- NbC (Fm3̄m), vacancy-assisted Cr migration, Nb-site substitutional–vacancy pair, vacancy also on the Nb site: r2SCAN (remark: not checked against measurements) solute–vacancy binding energy (positive = attractive) 0.10 eV
- IrO₂ (P4₂/mnm), vacancy-assisted Rh migration, Ir-site substitutional–vacancy pair, vacancy also on the Ir site: r2SCAN (remark: not checked against measurements) solute–vacancy binding energy (positive = attractive) 0.01 eV
- TaSi2 (P6222), Rh migration by the vacancy mechanism, on Si's site, paired with a vacancy of Si: r2SCAN (remark: not checked against measurements) solute–vacancy binding energy (positive = attractive) 0.43 eV
- WSi₂ (I4/mmm), vacancy-assisted Rh migration, W-site substitutional–vacancy pair, vacancy also on the W site: optB86b-vdW on r2SCAN geometries (remark: not checked against measurements; may not be converged with the cell's size) solute–vacancy binding energy (positive = attractive) 0.25 eV
- MoP (P6̄m2), vacancy-assisted Zn migration, Mo-site substitutional–vacancy pair, vacancy also on the Mo site: PBEsol on r2SCAN geometries (remark: not checked against measurements; a structure wasn't relaxed in its final electronic state) solute–vacancy binding energy (positive = attractive) 0.22 eV
- CoSi₂ (Fm3̄m), vacancy-assisted Cd migration, Si-site substitutional–vacancy pair, vacancy also on the Si site: r2SCAN (remark: not checked against measurements; a structure wasn't relaxed in its final electronic state; the host rearranges differently round the pair and the lone vacancy) solute–vacancy binding energy (positive = attractive) 1.00 eV
- V2AlC (P63/mmc), Au migration by the vacancy mechanism, on Al's site, paired with a vacancy of Al: r2SCAN (remark: not checked against measurements) solute–vacancy binding energy (positive = attractive) 0.00 eV
- MoC (P6̄m2), vacancy-assisted Au migration, Mo-site substitutional–vacancy pair, vacancy also on the Mo site: PBEsol on r2SCAN geometries (remark: not checked against measurements) solute–vacancy binding energy (positive = attractive) 1.06 eV
- RhAl (Pm-3m), Ni migration by the vacancy mechanism, on Al's site, paired with a vacancy of Al: r2SCAN (remark: not checked against measurements) solute–vacancy binding energy (positive = attractive) -0.15 eV
- OsAl (Pm3̄m), vacancy-assisted Ta migration, starting from Ta_Os + V_Os, lowest-energy pair with Ta moved to the Al site: RPBE on r2SCAN geometries (remark: not checked against measurements; the host rearranges differently round the pair and the lone vacancy) solute–vacancy binding energy (positive = attractive) 0.89 eV
- NiSi₂ (Fm3̄m), vacancy-assisted Al migration, Si-site substitutional–vacancy pair, vacancy also on the Si site: PBEsol on r2SCAN geometries (remark: not checked against measurements) solute–vacancy binding energy (positive = attractive) -0.07 eV